Simulation summary

Ni₃In intermetallic [Pm-3m], nickel-site silicon (Si_Ni), 1 in every 24 substituted by optPBE-vdW (remark: doubtful) -> total magnetic moment per cell 0.014 μ_B
Br3 Gd5 O10 Se2 [C2/m], selenium-site niobium (Nb_Se), 1 in every 4 substituted by DFT-r2SCAN -> total magnetic moment per cell 71 μ_B, maximum atom-resolved spin moment 6.933 μ_B
Zn₂HfO₄ (zinc hafnium oxide) [C2/m], oxygen-site nitrogen (N_O) (3-fold site), 1 in every 20 substituted by r²SCAN+D3(BJ)-ATM -> total magnetic moment per cell 1 μ_B, maximum atom-resolved spin moment 0.632 μ_B
wolframite-type MgWO₄, tungsten-site scandium (Sc_W), 1 in every 4 substituted by PBEsol+SOC (remark: doubtful: the moment doesn't fit the electron count, so bands are partly filled on this k-mesh) -> total magnetic moment per cell 2.097 μ_B, maximum atom-resolved spin moment 0.586 μ_B, largest magnitude of the atomic orbital moment μ_L 0.005 μ_B